DFT results

an As dangling bond (backed by two Ga) with added F near the interface of Al2O3 on As-terminated GaAs(001) (0.7 Å into the GaAs from interface 1, the upper As-terminated (001) face of GaAs against Al2O3) was studied in HISS (remark: one site in one model; shallow levels aren't counted; a lower structure may be missing; the passivant doesn't stay bonded at the defect; the defect moves or rebonds away from this site), where its sole stable charge state within the GaAs band gap equals 0.00 e.

Within TASK, an O vacancy near the interface of HfO2 on Ga-terminated GaAs(001) (1.1 Å into the amorphous HfO2 from interface 2, the lower cation-terminated (001) face of GaAs against HfO2, at a site bonded to 1 Ga + 2 Hf) (remark: one site in one model; shallow levels aren't counted; includes a wider rearrangement of the stack; the defect moves or rebonds away from this site; a lower structure may be missing) is found to have a sole stable charge state within the GaAs band gap of 2 e.